Relaxed structures from a DFT study of Co substituting for Si at the coincidence interface of C54 TiSi2(001) with Ti-terminated TiN(111)

They can include metastable forms and reference structures, such as a clean host or a free molecule. Learned potentials proposed many of the starting structures, and made any amorphous part.

A periodic cell (CoN57Si83Ti118, net moment 1.6 μB), relaxed in r2SCAN with the first 59 atoms held:
259
Lattice="11.873 4.1324 0 2.3153 12.3972 0 -0.4881 -0.3071 22.7451" pbc="T T T"
N 1.489 0.721 18.71
N 5.993 2.881 18.668
N 3.136 3.07 18.7
N 7.623 5.269 18.695
N 4.684 5.479 18.718
N 9.222 7.666 18.739
N 3.45 8.088 18.72
N 10.833 10.036 18.676
N 7.937 10.29 18.726
N 2.166 10.709 18.737
N 12.441 12.46 18.709
N 9.554 12.662 18.678
N 6.671 12.865 18.701
N 11.152 15.067 18.676
N 10.489 5.062 18.759
N 1.853 5.725 18.753
N 12.097 7.457 18.769
N 6.315 7.886 18.763
N 5.061 10.464 18.775
Ti 6.109 4.567 19.762
Ti 10.93 11.698 19.77
Ti 0.026 -0.016 19.913
Ti 4.564 2.109 19.883
Ti 1.655 2.391 19.912
Ti 8.968 4.285 19.94
Ti 7.717 6.919 19.888
Ti 4.81 7.104 19.927
Ti 12.232 9.164 19.925
Ti 9.324 9.356 19.869
Ti 3.497 9.743 19.923
Ti 8.077 11.992 19.931
Ti 5.141 12.143 19.874
Ti 12.467 14.15 19.894
Ti 9.672 14.332 19.906
Ti 3.227 4.673 19.955
Ti 10.572 6.721 20.025
Ti 1.941 7.447 19.95
Ti 6.492 9.552 20.028
Si 1.203 1.204 22.134
Si 3.486 2.709 22.093
Si 8.522 5.519 22.101
Si 6.182 6.657 22.086
Si 1.659 9.376 22.079
Si 10.833 9.557 22.088
Si 8.543 10.79 22.101
Si 3.856 11.013 22.117
Si 8.488 13.602 22.071
Si 10.798 15.091 22.109
Si 3.765 5.577 22.229
Si 1.316 6.602 22.236
Ti 6.071 3.892 22.257
Ti 1.279 3.96 22.319
Ti 10.782 3.991 22.339
Ti 3.899 8.213 22.34
Ti 8.494 8.15 22.325
Ti 6.212 12.269 22.303
Ti 10.915 12.4 22.256
Si 10.831 6.714 22.496
Si 6.184 9.599 22.482
Ti 5.425 2.251 1.536
Ti 12.562 14.662 1.523
Si 3.084 3.66 1.627
Si 7.861 3.657 1.597
Si 5.371 4.996 1.616
Ti 7.807 6.385 1.625
Si 3.034 9.102 1.622
Ti 10.187 10.526 1.597
Si 3.073 11.9 1.611
Si 12.611 11.919 1.591
Si 5.351 13.27 1.601
Si 10.114 13.268 1.586
Ti 0.713 2.227 1.708
Si 10.131 5.039 1.676
Ti 3.053 6.378 1.674
Si 5.489 7.766 1.708
Si 10.176 7.786 1.717
Si 7.808 9.126 1.72
Si 12.499 9.123 1.67
Ti 5.396 10.538 1.709
Si 7.849 11.872 1.66
Si 10.232 3.65 3.743
Ti 3.059 10.516 3.75
Ti 12.568 10.541 3.745
Si 10.211 11.944 3.737
Si 12.491 13.293 3.707
Si 0.674 0.833 3.798
Ti 3.091 2.25 3.767
Si 5.503 3.632 3.753
Si 0.738 3.651 3.774
Si 3.061 4.984 3.784
Si 7.779 4.975 3.801
Ti 5.449 6.359 3.809
Ti 10.185 6.387 3.813
Si 3.124 7.768 3.763
Si 7.833 7.765 3.825
Si 5.414 9.114 3.819
Si 10.145 9.162 3.778
Ti 7.801 10.531 3.819
Si 5.468 11.95 3.81
Si 7.745 13.268 3.757
Ti 10.153 14.658 3.757
Ti 1.863 8.454 5.808
Si 11.346 11.213 5.833
Si 13.704 15.366 5.841
Si 4.348 1.59 5.925
Si 1.855 2.895 5.884
Si 6.618 2.942 5.931
Ti 4.264 4.31 5.933
Si 1.902 5.694 5.852
Si 11.432 5.719 5.9
Si 4.212 7.08 5.931
Si 8.957 7.055 5.944
Ti 11.373 8.456 5.859
Si 9.028 9.839 5.924
Si 4.261 9.864 5.924
Si 6.556 11.21 5.947
Ti 9.013 12.606 5.907
Si 11.399 13.998 5.913
Ti 9.035 4.295 5.971
Si 6.688 5.691 5.954
Ti 6.62 8.46 5.972
Ti 4.212 12.579 5.95
Si 1.884 9.826 7.806
Si 1.861 7.079 7.907
Si 11.372 9.865 7.922
Ti 1.898 4.287 7.971
Ti 11.423 4.369 8.025
Si 11.318 7.121 7.961
Si 8.973 11.182 8.037
Ti 11.403 12.541 8.006
Si 1.926 1.598 8.087
Si 4.187 2.912 8.096
Si 4.255 5.739 8.09
Si 9.079 5.72 8.081
Si 6.536 7.024 8.1
Ti 4.247 8.484 8.095
Ti 8.974 8.468 8.1
Si 6.697 9.923 8.097
Si 4.133 11.185 8.104
Ti 6.665 12.605 8.092
Si 9.129 14.003 8.051
Ti 6.629 4.33 8.162
Si 11.514 15.231 8.235
Si 12.388 8.956 9.904
Ti 1.87 10.775 10.045
Ti 0.464 2.335 10.093
Ti 5.582 2.431 10.103
Ti 2.682 6.196 10.072
Ti 10.337 10.49 10.108
Co 10.832 13.857 10.109
Ti 7.841 6.202 10.158
Ti 5.346 10.481 10.175
Si 8.995 12.554 10.185
Si 2.88 3.451 10.342
Si 5.785 7.904 10.257
Si 7.868 3.616 10.411
Si 10.226 4.943 10.376
Si 5.037 5.149 10.372
Si 10.08 7.887 10.36
Si 7.89 9.206 10.379
Si 12.571 12.344 10.418
Si 3.91 12.571 10.368
Si 3.381 8.556 10.52
Si 6.45 12.818 10.591
Ti 12.178 9.094 12.397
Ti -0.032 0.018 12.506
Ti 1.638 2.352 12.533
Ti 6.171 4.51 12.547
Ti 3.275 4.78 12.511
Ti 10.574 6.671 12.502
Ti 4.801 7.11 12.471
Ti 1.963 7.412 12.527
Ti 6.432 9.5 12.55
Ti 10.932 11.774 12.5
Ti 8.046 11.905 12.487
Ti 12.546 14.125 12.516
Ti 9.665 14.348 12.488
Ti 4.459 2.137 12.558
Ti 8.981 4.364 12.563
Ti 7.7 6.986 12.613
Ti 9.338 9.318 12.572
Ti 3.565 9.831 12.618
Ti 5.188 12.12 12.635
N 2.984 1.415 13.739
N 0.113 1.654 13.725
N 7.499 3.587 13.743
N 4.613 3.824 13.705
N 1.722 4.052 13.655
N 6.209 6.211 13.712
N 3.325 6.437 13.719
N 10.725 8.371 13.704
N 4.933 8.801 13.726
N 2.059 9.057 13.718
N 12.318 10.782 13.655
N 9.445 10.997 13.7
N 6.568 11.185 13.746
N 11.051 13.408 13.695
N 8.17 13.587 13.703
N 12.676 15.787 13.715
N 9.092 6.011 13.751
N 7.83 8.617 13.773
N 3.656 11.463 13.76
Ti 5.981 2.878 14.927
Ti 3.096 3.095 14.941
Ti 4.723 5.485 14.929
Ti 1.827 5.696 14.907
Ti 12.098 7.454 14.917
Ti 10.838 10.057 14.906
Ti 12.442 12.455 14.925
Ti 9.562 12.662 14.912
Ti 11.171 15.057 14.939
Ti 1.483 0.699 14.964
Ti 10.479 5.054 14.955
Ti 7.594 5.274 14.956
Ti 9.222 7.668 14.965
Ti 6.316 7.88 14.972
Ti 3.442 8.096 14.961
Ti 7.942 10.271 14.961
Ti 5.06 10.48 14.977
Ti 2.178 10.717 14.954
Ti 6.68 12.874 14.957
N -0.016 -0.011 16.239
N 4.482 2.151 16.206
N 1.601 2.383 16.223
N 8.989 4.337 16.219
N 6.093 4.547 16.204
N 3.208 4.769 16.204
N 10.609 6.723 16.227
N 7.721 6.94 16.233
N 4.822 7.157 16.227
N 1.945 7.372 16.207
N 12.215 9.113 16.203
N 9.336 9.324 16.223
N 6.445 9.538 16.244
N 3.56 9.761 16.24
N 10.942 11.718 16.194
N 8.06 11.938 16.215
N 5.18 12.153 16.236
N 12.559 14.119 16.215
N 9.676 14.326 16.198
Ti 2.982 1.429 17.495
Ti 0.113 1.661 17.525
Ti 7.492 3.608 17.464
Ti 4.589 3.826 17.469
Ti 1.722 4.048 17.511
Ti 9.107 5.997 17.516
Ti 6.204 6.223 17.483
Ti 3.332 6.425 17.502
Ti 10.726 8.381 17.505
Ti 7.819 8.599 17.527
Ti 4.95 8.827 17.541
Ti 2.053 9.043 17.497
Ti 12.335 10.776 17.469
Ti 9.439 10.983 17.466
Ti 6.561 11.203 17.519
Ti 3.678 11.436 17.505
Ti 11.061 13.393 17.466
Ti 8.187 13.604 17.476
Ti 12.681 15.788 17.512

A periodic cell (CoN57Si83Ti118, net moment 4.9 μB), relaxed in r2SCAN with the first 59 atoms held:
259
Lattice="11.873 4.1324 0 2.3153 12.3972 0 -0.4881 -0.3071 22.7451" pbc="T T T"
N 1.489 0.721 18.71
N 5.993 2.881 18.668
N 3.136 3.07 18.7
N 7.623 5.269 18.695
N 4.684 5.479 18.718
N 9.222 7.666 18.739
N 3.45 8.088 18.72
N 10.833 10.036 18.676
N 7.937 10.29 18.726
N 2.166 10.709 18.737
N 12.441 12.46 18.709
N 9.554 12.662 18.678
N 6.671 12.865 18.701
N 11.152 15.067 18.676
N 10.489 5.062 18.759
N 1.853 5.725 18.753
N 12.097 7.457 18.769
N 6.315 7.886 18.763
N 5.061 10.464 18.775
Ti 6.109 4.567 19.762
Ti 10.93 11.698 19.77
Ti 0.026 -0.016 19.913
Ti 4.564 2.109 19.883
Ti 1.655 2.391 19.912
Ti 8.968 4.285 19.94
Ti 7.717 6.919 19.888
Ti 4.81 7.104 19.927
Ti 12.232 9.164 19.925
Ti 9.324 9.356 19.869
Ti 3.497 9.743 19.923
Ti 8.077 11.992 19.931
Ti 5.141 12.143 19.874
Ti 12.467 14.15 19.894
Ti 9.672 14.332 19.906
Ti 3.227 4.673 19.955
Ti 10.572 6.721 20.025
Ti 1.941 7.447 19.95
Ti 6.492 9.552 20.028
Si 1.203 1.204 22.134
Si 3.486 2.709 22.093
Si 8.522 5.519 22.101
Si 6.182 6.657 22.086
Si 1.659 9.376 22.079
Si 10.833 9.557 22.088
Si 8.543 10.79 22.101
Si 3.856 11.013 22.117
Si 8.488 13.602 22.071
Si 10.798 15.091 22.109
Si 3.765 5.577 22.229
Si 1.316 6.602 22.236
Ti 6.071 3.892 22.257
Ti 1.279 3.96 22.319
Ti 10.782 3.991 22.339
Ti 3.899 8.213 22.34
Ti 8.494 8.15 22.325
Ti 6.212 12.269 22.303
Ti 10.915 12.4 22.256
Si 10.831 6.714 22.496
Si 6.184 9.599 22.482
Ti 5.412 2.223 1.528
Ti 12.552 14.627 1.538
Si 3.069 3.638 1.628
Si 7.852 3.626 1.597
Si 5.356 4.969 1.608
Ti 7.793 6.349 1.615
Si 3.025 9.076 1.641
Ti 10.174 10.489 1.6
Si 7.84 11.841 1.647
Si 3.06 11.867 1.626
Si 12.601 11.89 1.604
Si 5.341 13.236 1.6
Si 10.106 13.233 1.587
Ti 0.699 2.196 1.719
Si 10.12 4.995 1.693
Ti 3.04 6.358 1.68
Si 5.474 7.735 1.704
Si 10.161 7.743 1.725
Si 7.795 9.086 1.712
Si 12.495 9.092 1.685
Ti 5.384 10.509 1.704
Si 5.493 3.59 3.737
Si 10.216 11.896 3.741
Si 7.73 13.234 3.73
Si 12.492 13.242 3.749
Si 0.659 0.79 3.825
Ti 3.068 2.218 3.757
Si 0.72 3.611 3.799
Si 10.249 3.596 3.777
Si 7.769 4.937 3.79
Si 3.028 4.957 3.783
Ti 5.438 6.317 3.8
Ti 10.191 6.335 3.834
Si 3.085 7.739 3.795
Si 7.84 7.712 3.804
Si 5.398 9.084 3.805
Si 10.153 9.115 3.788
Ti 3.039 10.481 3.79
Ti 7.801 10.488 3.796
Ti 12.551 10.506 3.776
Si 5.454 11.901 3.805
Ti 10.15 14.615 3.753
Si 4.315 1.546 5.878
Si 1.838 2.838 5.902
Si 6.598 2.881 5.917
Ti 4.247 4.252 5.892
Ti 9.011 4.253 5.939
Si 1.879 5.649 5.896
Si 4.199 6.996 5.903
Si 8.94 6.977 5.947
Ti 1.853 8.416 5.911
Ti 6.609 8.367 5.917
Ti 11.352 8.385 5.897
Si 4.263 9.785 5.919
Si 9.001 9.761 5.903
Si 6.565 11.106 5.911
Si 11.316 11.167 5.888
Ti 8.964 12.535 5.863
Si 11.388 13.941 5.914
Si 11.429 5.633 5.966
Si 6.672 5.65 5.964
Ti 4.223 12.521 5.951
Si 13.667 15.262 5.968
Ti 1.892 4.226 8.004
Si 4.226 5.625 8.033
Si 1.803 7.006 8.009
Si 11.328 7.038 8.049
Ti 4.234 8.361 8.034
Si 11.342 9.795 7.977
Si 8.982 11.133 7.969
Ti 6.58 12.54 7.981
Si 9.033 13.879 8.006
Si 1.952 1.51 8.106
Si 4.234 2.88 8.063
Ti 6.627 4.252 8.148
Si 9.072 5.648 8.083
Si 6.522 7.031 8.136
Ti 8.991 8.385 8.078
Si 6.633 9.703 8.056
Si 1.95 9.751 8.11
Si 4.196 11.095 8.082
Ti 11.363 12.53 8.086
Si 11.317 15.253 8.109
Ti 11.437 4.249 8.169
Si 7.825 11.852 9.949
Si 12.435 8.977 9.951
Ti 0.602 2.178 10.149
Ti 5.575 2.218 10.096
Ti 2.842 6.166 10.098
Ti 10.14 10.434 10.115
Ti 5.497 10.497 10.144
Ti 7.791 6.157 10.15
Ti 12.605 14.659 10.198
Si 7.879 3.5 10.326
Si 5.261 5.539 10.278
Si 10.086 7.803 10.327
Si 12.492 11.877 10.33
Si 10.117 13.071 10.348
Si 5.615 13.269 10.301
Si 2.97 3.445 10.363
Si 10.214 4.972 10.37
Co 5.691 7.953 10.357
Si 3.298 8.693 10.353
Si 7.818 8.921 10.376
Si 3.293 11.765 10.351
Ti 12.18 9.142 12.407
Ti 8.104 11.97 12.413
Ti 4.439 2.157 12.522
Ti 8.976 4.345 12.523
Ti 6.175 4.53 12.495
Ti 3.283 4.797 12.521
Ti 10.582 6.67 12.504
Ti 4.802 7.173 12.458
Ti 1.985 7.446 12.501
Ti 3.565 9.876 12.505
Ti 10.948 11.749 12.548
Ti 5.129 12.154 12.533
Ti 9.691 14.377 12.488
Ti -0.085 0.032 12.563
Ti 1.638 2.4 12.584
Ti 7.704 7.005 12.597
Ti 9.341 9.315 12.58
Ti 6.458 9.554 12.571
Ti 12.554 14.117 12.67
N 2.982 1.424 13.731
N 0.111 1.674 13.743
N 7.492 3.616 13.736
N 4.625 3.833 13.681
N 1.724 4.082 13.665
N 9.092 6.017 13.736
N 6.202 6.228 13.688
N 3.337 6.459 13.719
N 10.729 8.379 13.702
N 4.939 8.84 13.697
N 2.096 9.069 13.732
N 12.347 10.792 13.679
N 9.444 11.009 13.702
N 6.573 11.236 13.685
N 11.042 13.405 13.744
N 8.172 13.618 13.682
N 7.827 8.633 13.768
N 3.653 11.478 13.752
N 12.662 15.799 13.767
Ti 5.973 2.891 14.907
Ti 3.109 3.11 14.939
Ti 7.594 5.291 14.938
Ti 4.727 5.498 14.921
Ti 1.836 5.713 14.908
Ti 12.097 7.47 14.931
Ti 3.452 8.123 14.941
Ti 10.845 10.064 14.914
Ti 7.941 10.291 14.942
Ti 5.062 10.503 14.943
Ti 9.554 12.675 14.915
Ti 6.671 12.879 14.915
Ti 1.487 0.722 14.958
Ti 10.47 5.071 14.962
Ti 9.216 7.687 14.96
Ti 6.323 7.889 14.955
Ti 2.192 10.723 14.977
Ti 12.45 12.448 14.952
Ti 11.163 15.07 14.963
N -0.015 0 16.242
N 4.483 2.155 16.198
N 1.604 2.39 16.227
N 8.984 4.348 16.224
N 6.094 4.556 16.196
N 3.214 4.777 16.204
N 10.606 6.731 16.231
N 7.719 6.95 16.228
N 4.828 7.165 16.22
N 1.958 7.381 16.214
N 12.217 9.123 16.211
N 9.332 9.333 16.219
N 6.444 9.551 16.23
N 3.572 9.772 16.236
N 10.939 11.724 16.201
N 8.052 11.945 16.207
N 5.184 12.162 16.222
N 12.562 14.127 16.227
N 9.667 14.333 16.202
Ti 2.984 1.432 17.489
Ti 0.113 1.662 17.53
Ti 7.487 3.612 17.462
Ti 4.591 3.83 17.466
Ti 1.724 4.05 17.512
Ti 9.104 6.002 17.517
Ti 6.205 6.227 17.481
Ti 3.336 6.429 17.501
Ti 10.725 8.384 17.506
Ti 7.817 8.604 17.523
Ti 4.951 8.833 17.534
Ti 2.058 9.046 17.501
Ti 12.337 10.778 17.474
Ti 9.438 10.985 17.463
Ti 6.561 11.209 17.515
Ti 3.683 11.439 17.498
Ti 11.061 13.396 17.472
Ti 8.184 13.608 17.469
Ti 12.681 15.793 17.52

A periodic cell (CoN57Si83Ti118, net moment 0.3 μB), relaxed in r2SCAN with the first 59 atoms held:
259
Lattice="11.873 4.1324 0 2.3153 12.3972 0 -0.4881 -0.3071 22.7451" pbc="T T T"
N 1.489 0.721 18.71
N 5.993 2.881 18.668
N 3.136 3.07 18.7
N 7.623 5.269 18.695
N 4.684 5.479 18.718
N 9.222 7.666 18.739
N 3.45 8.088 18.72
N 10.833 10.036 18.676
N 7.937 10.29 18.726
N 2.166 10.709 18.737
N 12.441 12.46 18.709
N 9.554 12.662 18.678
N 6.671 12.865 18.701
N 11.152 15.067 18.676
N 10.489 5.062 18.759
N 1.853 5.725 18.753
N 12.097 7.457 18.769
N 6.315 7.886 18.763
N 5.061 10.464 18.775
Ti 6.109 4.567 19.762
Ti 10.93 11.698 19.77
Ti 0.026 -0.016 19.913
Ti 4.564 2.109 19.883
Ti 1.655 2.391 19.912
Ti 8.968 4.285 19.94
Ti 7.717 6.919 19.888
Ti 4.81 7.104 19.927
Ti 12.232 9.164 19.925
Ti 9.324 9.356 19.869
Ti 3.497 9.743 19.923
Ti 8.077 11.992 19.931
Ti 5.141 12.143 19.874
Ti 12.467 14.15 19.894
Ti 9.672 14.332 19.906
Ti 3.227 4.673 19.955
Ti 10.572 6.721 20.025
Ti 1.941 7.447 19.95
Ti 6.492 9.552 20.028
Si 1.203 1.204 22.134
Si 3.486 2.709 22.093
Si 8.522 5.519 22.101
Si 6.182 6.657 22.086
Si 1.659 9.376 22.079
Si 10.833 9.557 22.088
Si 8.543 10.79 22.101
Si 3.856 11.013 22.117
Si 8.488 13.602 22.071
Si 10.798 15.091 22.109
Si 3.765 5.577 22.229
Si 1.316 6.602 22.236
Ti 6.071 3.892 22.257
Ti 1.279 3.96 22.319
Ti 10.782 3.991 22.339
Ti 3.899 8.213 22.34
Ti 8.494 8.15 22.325
Ti 6.212 12.269 22.303
Ti 10.915 12.4 22.256
Si 10.831 6.714 22.496
Si 6.184 9.599 22.482
Ti 5.429 2.243 1.52
Ti 12.568 14.64 1.535
Si 7.871 3.643 1.588
Si 3.089 3.657 1.623
Si 5.375 4.991 1.609
Ti 7.813 6.368 1.618
Si 3.04 9.095 1.645
Ti 10.193 10.505 1.596
Si 3.075 11.883 1.626
Si 7.86 11.857 1.637
Si 12.621 11.905 1.599
Si 10.121 13.247 1.585
Si 5.356 13.256 1.597
Ti 0.716 2.216 1.72
Si 10.14 5.013 1.692
Ti 3.059 6.377 1.683
Si 5.494 7.756 1.702
Si 10.179 7.763 1.722
Si 7.811 9.104 1.713
Si 12.513 9.111 1.689
Ti 5.401 10.525 1.707
Si 5.523 3.617 3.724
Si 10.272 11.91 3.727
Si 7.768 13.258 3.705
Si 12.537 13.257 3.749
Ti 10.191 14.633 3.741
Si 0.694 0.811 3.823
Ti 3.098 2.24 3.753
Si 0.757 3.638 3.802
Si 10.291 3.613 3.767
Si 3.059 4.974 3.787
Si 7.811 4.955 3.782
Ti 5.476 6.341 3.798
Ti 10.233 6.357 3.829
Si 7.876 7.734 3.811
Si 3.123 7.766 3.8
Si 5.44 9.101 3.817
Si 10.204 9.137 3.78
Ti 3.084 10.5 3.796
Ti 7.843 10.512 3.791
Ti 12.596 10.526 3.776
Si 5.488 11.923 3.796
Si 4.346 1.568 5.848
Ti 9.018 12.565 5.812
Si 1.914 2.892 5.929
Si 6.658 2.926 5.885
Ti 4.299 4.299 5.897
Ti 9.064 4.282 5.93
Si 1.942 5.695 5.902
Si 6.726 5.663 5.947
Si 4.251 7.034 5.918
Si 8.999 7.006 5.945
Ti 1.891 8.437 5.928
Ti 6.658 8.385 5.943
Ti 11.404 8.418 5.902
Si 4.308 9.805 5.934
Si 9.047 9.758 5.871
Si 6.616 11.15 5.9
Si 11.371 11.163 5.907
Ti 4.276 12.554 5.936
Si 11.436 13.967 5.897
Si 11.476 5.67 5.961
Si 13.715 15.305 5.956
Si 9.127 11.14 7.872
Si 9.086 13.916 7.903
Si 1.932 1.558 8.037
Si 4.388 2.884 7.973
Ti 1.966 4.301 8.043
Si 6.746 9.82 8.023
Si 11.483 9.815 8.011
Ti 6.649 12.589 7.979
Ti 6.676 4.273 8.138
Si 4.378 5.702 8.053
Si 9.146 5.668 8.069
Si 1.879 7.001 8.054
Si 6.648 6.974 8.132
Si 11.415 7.068 8.058
Ti 4.342 8.4 8.068
Ti 9.081 8.424 8.075
Si 2 9.808 8.093
Si 4.292 11.152 8.085
Ti 11.432 12.566 8.074
Si 11.357 15.305 8.107
Ti 11.502 4.278 8.163
Co 3.124 2.412 9.774
Si 8.052 11.791 9.834
Ti 0.624 2.043 10.144
Ti 5.768 2.126 10.062
Ti 5.561 10.452 10.131
Ti 10.234 10.524 10.092
Si 4.469 4.262 10.239
Ti 8.03 6.345 10.166
Ti 3.14 6.424 10.156
Si 3.116 9.001 10.202
Ti 12.644 14.704 10.182
Si 7.902 3.646 10.313
Si 5.679 7.812 10.319
Si 10.359 7.925 10.258
Si 7.911 9.133 10.342
Si 12.564 11.943 10.338
Si 10.229 4.965 10.368
Si 3.322 11.676 10.364
Si 10.306 13.132 10.361
Si 1.941 4.195 10.54
Si 6.1 12.892 10.512
Ti 6.125 4.527 12.397
Ti 12.188 9.099 12.416
Ti 8.052 11.952 12.366
Ti 4.45 2.174 12.493
Ti 8.981 4.347 12.533
Ti 10.579 6.672 12.475
Ti 1.967 7.434 12.527
Ti 9.351 9.313 12.539
Ti 6.443 9.518 12.547
Ti 3.542 9.869 12.514
Ti 9.691 14.377 12.484
Ti -0.084 0.026 12.555
Ti 1.621 2.428 12.588
Ti 3.233 4.819 12.614
Ti 7.681 6.981 12.615
Ti 4.799 7.179 12.582
Ti 10.957 11.73 12.553
Ti 5.105 12.134 12.581
Ti 12.534 14.101 12.644
N 2.978 1.427 13.715
N 0.103 1.673 13.739
N 7.469 3.625 13.704
N 4.617 3.837 13.696
N 1.701 4.077 13.738
N 9.082 6.015 13.731
N 6.193 6.208 13.694
N 10.723 8.371 13.69
N 4.926 8.839 13.718
N 2.08 9.065 13.735
N 12.341 10.773 13.687
N 9.432 11 13.678
N 6.559 11.217 13.686
N 11.029 13.399 13.738
N 8.161 13.61 13.655
N 3.317 6.459 13.761
N 7.831 8.627 13.757
N 3.633 11.462 13.77
N 12.655 15.792 13.76
Ti 5.967 2.892 14.886
Ti 3.099 3.1 14.945
Ti 7.571 5.285 14.93
Ti 4.73 5.496 14.94
Ti 1.827 5.718 14.948
Ti 12.086 7.465 14.943
Ti 10.833 10.058 14.909
Ti 7.94 10.286 14.929
Ti 5.053 10.486 14.949
Ti 12.436 12.445 14.949
Ti 9.542 12.663 14.903
Ti 6.668 12.883 14.913
Ti 1.479 0.718 14.961
Ti 10.461 5.067 14.958
Ti 9.215 7.679 14.95
Ti 6.321 7.892 14.97
Ti 3.437 8.116 14.965
Ti 2.175 10.721 14.973
Ti 11.157 15.062 14.955
N -0.022 -0.003 16.241
N 4.484 2.151 16.193
N 1.599 2.385 16.23
N 8.978 4.344 16.216
N 6.093 4.548 16.199
N 3.209 4.772 16.219
N 10.599 6.727 16.23
N 7.718 6.945 16.227
N 4.824 7.165 16.232
N 1.948 7.383 16.229
N 12.205 9.118 16.221
N 9.325 9.331 16.213
N 6.443 9.551 16.232
N 3.565 9.775 16.242
N 10.929 11.72 16.196
N 8.048 11.942 16.199
N 5.181 12.161 16.22
N 12.549 14.126 16.227
N 9.66 14.33 16.19
Ti 2.982 1.431 17.491
Ti 0.11 1.66 17.529
Ti 7.487 3.611 17.458
Ti 4.592 3.827 17.465
Ti 1.72 4.046 17.519
Ti 9.102 6.001 17.513
Ti 6.205 6.225 17.483
Ti 3.334 6.428 17.514
Ti 10.719 8.383 17.509
Ti 7.816 8.603 17.521
Ti 4.951 8.832 17.538
Ti 2.052 9.047 17.502
Ti 12.33 10.779 17.478
Ti 9.435 10.986 17.461
Ti 6.561 11.208 17.509
Ti 3.681 11.441 17.502
Ti 11.055 13.396 17.47
Ti 8.183 13.606 17.465
Ti 12.678 15.792 17.52
